Formula; Space group; System; Functional; Remark; Result
zircon-type hafnium(IV) silicate; -; Co substituting for Hf, charge -1, spin 2, about C2v symmetry, nucleus: Si with 4 O at 1.63 to 1.64 Å, 3.61 Å from the atom with the most spin, mean of 2 alike; HSE06; the isotropic part lacks core polarization; "²⁹Si A-tensor principal component of least magnitude -2.56 MHz; median-magnitude eigenvalue of A(²⁹Si) -2.58 MHz; ²⁹Si principal hyperfine coupling constant of largest magnitude -4.95 MHz"
wurtzite AlN with Zn on 16.7% of the cation sites and Zr on 16.7% of the cation sites; -; (0001) film at +3% biaxial strain, one quasi-random Al32Zn8Zr8N48 cell, uniform polarization reversal through the layered hexagonal structure; HSE06 on r2SCAN+rVV10 geometries; -; calculated bandgap energy (at the transition state) 1.64 eV
β-Si₃N₄(0001) (NH₂: 6.0 nm⁻², NH: 6.0 nm⁻²); -; band of the rock of NH2 bonded to Si (4 modes per cell) at the reacting site before the step N-H* + SiMe3(NMe2) → N-SiMe2(NMe2)* + CH4, supercell cross-section 1.5 nm²; PBEsol; "not checked against measurements; rough, from few k-points"; infrared intensity per cell, sum of the two in-plane polarizations 580 km/mol
GeH(OH)₂-GeH₃ + F⁻ + NH₄⁺ in water, Ge-Ge bond cleavage (cluster model of germanium); -; extra explicit H2O: 3, etchant: 1 mol/L, preassociated, mechanism: associative, path: alternative to lowest found; LC-ωPBE-D3(BJ)/SMD//B3LYP-D4; "this method missed its lab check; ωB97M-V's barriers for Ge and SiGe are far above those from measured etch rates"; ΔG‡ at 25 °C (maximum rise in G from the reactants or any prior minimum) 139.2 kJ mol⁻¹
Ge₄Se₃S; P1̄, triclinic; Ta substituting for Ge, ordered alloy, site 2i, nearest neighbors S ×1 and Se ×2, mean distance 2.53 Å, μ set to pure-element values; HSE06; "a hybrid suits this metal reservoir poorly; not checked against measurements"; "formation energy at the VBM for charge state -1 1.73 eV; formation energy at the VBM for charge state -2 3.13 eV"
acidic Si–N hydrolysis (cluster: SiF₃-NHSi(CH₃)₃, model for: SiCN, etchant: aq. H₃O⁺); -; with 3 extra explicit water molecules and 1 M etchant, via an associative route; PBE0-D3(BJ)/SMD//B3LYP-D4; "this method missed its lab check; in ωB97M-V/SMD it lies below a neighboring minimum, so is no barrier from that side; probably too high, as the hydronium must stay beside the bond"; "free energy of the Si–O bond-forming transition state TS1 relative to the isolated reactants at 25 °C 49.5 kJ mol⁻¹; relative Gibbs energy of TS2 (hydrogen transfer, 25 °C, separated reactants as zero) 44.5 kJ mol⁻¹"
monoclinic HfO2; P21/c; Sn on Hf's site next to Sr on Hf's site, charge -1, spin 1/2, about C1 symmetry, nucleus: Sr with 7 O at 2.27 to 2.52 Å, part of the defect, 4.45 Å from the atom with the most spin; PBEsol on HSE06 geometries; "this charge is never the stable one; the sign means little, as η is near 1"; ⁸⁷Sr QCC (eQV_zz/h) 77.8 MHz
wurtzite-type GaN with calcium substituted on 4.17% and germanium on 4.17% of the cation sites; -; unstressed, one Ga₄₄Ca₂Ge₂N₄₈ SQS, uniform polarity inversion across the flat-layer hexagonal state; r2SCAN+rVV10; "this method missed its lab check; real films switch at far lower fields"; "intrinsic coercive field from max. dE/dP along the path, forward switching 41.4 MV/cm; backward intrinsic coercive field (maximum-slope estimate from the switching path) 41.4 MV/cm"